[PBE] Al3Ga2InN6 in P3m1, Sn replacing Ga (site 2 of 2), 1 out of 6 (remark: doubtful): energy of substitution = 2.8 eV
[PBE+D3] BiSbTe3 in R3m, sheet, 3 layers thick: calculated minimum direct band gap = 0.321 eV
[PBE+D3(BJ)] GaIn2Se4 in P3m1, sheet, 1-layer-thick film: E_form = -0.4 eV atom⁻¹
[r2SCAN+rVV10] FeH4MnO4 in P2/m, Ga replacing Mn, 1 out of 4 (remark: not the ground state): net spin magnetization integrated over the cell = 30.07 μB, highest spin moment of any atom = 4.262 μB
[PBEsol] CoWP in Pnma, (010) surface, 5.6 Å film: average nearest-neighbor distance ⟨dNN⟩ = 2.256 Å, z_max − z_min of the slab's atomic positions = 4.137 Å, shortest nearest-neighbor distance = 2.168 Å
[PET-OMat-S (machine-learned potential)] Ge2S8SiSn in C2: VRH shear modulus G = 13.42 GPa, Young's modulus (Voigt–Reuss–Hill average) = 31.96 GPa, highest zone-center phonon frequency of the computed cell = 538.6 cm⁻¹, mixing enthalpy with respect to C2 SiGe3S8 and C2 Sn3SiS8 = 3.073 meV per atom, ν (Hill average) = 0.191, longitudinal sound speed in the polycrystalline material = 3.449 km/s
[PBE] Al2GaInP4 in Pm: average distance from P to its 4 nearest neighbors = 2.434 Å
[vdW-DF-C09] AuCu4(10-11) slab in R-3m, film 4.6 angstroms in thickness: work function Φ = 4.7 eV
[PBE+D3(BJ)] Se4SnTa in P2/m, sheet, 2 layers thick: work function Φ = 5.3 eV
[r2SCAN] CdHg5Te6 in P1: calculated widest DOS gap near the Fermi level EF = 0.828 eV, calculated energy gap between occupied and unoccupied states = 0.828 eV
[PBE+D3] Na3PS4 in I-43m, (001) surface, 13.8 Å film: ionization potential (IP) = 5.8 eV
[LDA] Sb2SeTe2, As replacing Se (6-fold site) in a sheet, 1 out of 4: lattice constant a = 4.110 Å, lattice parameter b = 7.122 Å, geometric thickness (center to center of the outermost atoms) = 7.211 Å, average nearest-neighbor distance at the 6-coordinate dopant site = 2.929 Å, relative change in area per atom = -0.821 %